Simulation summary

polar orthorhombic (Pca21) Hf0.75Zr0.25O2 with Al on 6.25% of the cation sites and compensating vacancies on 1.56% of the O sites, stress-free, one quasi-random Hf23Zr7Al2O63 cell, uniform polarization reversal with oxygen crossing the cation planes, through Pbcm by r2SCAN meta-GGA (remark: the same calculation in r2SCAN+rVV10 missed its lab check; real films switch at far lower fields) → intrinsic coercive field from the path's steepest slope (forward) 18.8 MV/cm, intrinsic coercive field from the path's steepest slope (backward) 16.5 MV/cm